DFT results

With r2SCAN+rVV10 on r2SCAN geometries, we obtain for (111) cleavage through a layer of substitutional Ca on Al sites in aluminum in Fm3̄m, #225 (3.63 Ca atoms/nm² (1 per 4 primitive surface cells), charge-neutral supercell, cleaved between atomic layers 2.30 Å apart) (remark: not checked against measurements) a change in unrelaxed cleavage energy per Ca atom with respect to the pristine crystal of -0.36 eV, an ideal cleavage strength (rigid separation, estimated at the opening where the r2SCAN stress peaks) of 12.1 GPa and a relative change in peak traction compared with the pure crystal, estimated at the r2SCAN peak opening of -13.7 %.